DFT results

NbZr2Te3SSe2 (Cm)
functional: rVV10
calculated band gap: 0.0 eV

C18H4Cl4N4S4 (P-1), at p = 1 GPa
functional: PBEsol+D3
calculated band gap: 1.1 eV

In3AlGaP2As3 (Pm), uniaxial strain ∥ [001]: -2.4%
functional: DFT-HSE06
calculated band gap: 1.1 eV

BaSeP2O8 (C2/m)
functional: DD-r²SCANH
calculated min. direct gap: 5.668 eV

ThSF2 (Pmmn)
functional: DFT-r2SCAN
a: 4.117 Å
unit-cell edge length b: 5.261 Å
c lattice constant: 5.996 Å
density ρ: 7.724 g/cm³
⟨dNN⟩: 2.555 Å

C15 ScNi2, uniaxial strain ∥ [001]: -2%
functional: PET-OMAD-S (machine-learned potential)
strain energy per atom: 2.395 meV atom⁻¹
uniaxial stress (tension positive): -2.903 GPa

CrB2 (R-3m), -2.4% biaxial strain parallel to (10-10)
functional: SevenNet-0 (machine-learned potential)
strain energy per atom: 11.21 meV atom⁻¹
⟨σ∥⟩ (tension positive): -9.820 GPa

Sc6FeAg2 (Amm2)
functional: DFT-PBEsol
a: 3.495 Å
unit-cell edge length b: 13.86 Å
c lattice constant: 7.470 Å
density ρ: 4.968 g/cm³
⟨dNN⟩: 2.704 Å
distance from iron to the closest atom in its first coordination shell: 2.528 Å

Rb2TlGaCl6 (P4/mmm)
functional: DFT-r2SCAN
electronic DOS in a window of about ±0.2 eV centered on the Fermi energy: 0.155 states/eV per atom

W2NbS2Se2Te2 (P3m1)
functional: r²SCAN+D3(BJ)
mean atomic volume: 22 Å³/atom

Fe7Mn (Pmmm)
functional: DFT-r2SCAN
electronic DOS in a window of about ±0.2 eV centered on the Fermi energy: 0.762 states/eV per atom
spin polarisation of the electronic states near the Fermi level: -64.68 %
modulus of rigidity (Hill average): 66.39 GPa
E_VRH: 174.2 GPa
highest spin magnetic moment among all atomic sites: 3.425 Bohr magnetons
VRH Poisson's ratio: 0.312

Cu4AlGa2BS8 (C2), -1% biaxial strain parallel to (001)
functional: DFT-PBEsol
mean atomic volume: 17 Å³/atom

InCrBF6 (P1), spins parallel
functional: revPBE0
magnetic moment per atom: 0.4 μ_B/atom

AgBC4N4 (P-43m), at p = 1.5 GPa
functional: DFT-PBEsol
electron effective mass m*: 2.85 m0

Zr3TiSe8 (Immm)
functional: DFT-HSE06
E − E(Cmmm ordering): 1.139 meV atom⁻¹

Fe4IrCuGe2 (P-4m2)
functional: PBEsol+SOC
calculated band gap: 0.0 eV

Ti3B2O (C2/c)
functional: r²SCAN+D3(BJ)-ATM
mean atomic volume: 11 Å³/atom

Ru3CoPt2Ni2 (Pmmm)
functional: PBEsol+DMFT
calculated band gap: 0.0 eV

Ca5Pt4 (C2/m), +1.5% biaxial strain in the (001) plane
functional: DFT-r2SCAN
a: 10.76 Å
unit-cell edge length b: 4.382 Å
c lattice constant: 10.08 Å
density ρ: 7.447 g/cm³
⟨dNN⟩: 2.836 Å
distance from calcium to the closest atom in its first coordination shell: 2.849 Å

Ba2Zn2Sn (C2/c)
functional: SOGGA
remark: doubtful: it includes the strain energy of another functional's geometry
E_form: -0.3 eV/atom

Ti3Cu2Ga3 (P-62m)
functional: MS1
remark: doubtful: it includes the strain energy of another functional's geometry
E_form: -0.4 eV/atom

MgMoF6 (P-31c), -0.8% biaxial strain in the (0001) plane
functional: CHGNet 0.3.0 (machine-learned potential)
mean atomic volume: 14 Å³/atom

In3Ga2As3Sb2 (I-4m2), under uniaxial strain of -2.4% in the [100] direction, other dimensions fixed
functional: sX-LDA
calculated band gap: 0.0 eV

Ti6CoZn (I4/mmm)
functional: DFT-PBEsol
mean atomic volume: 15 Å³/atom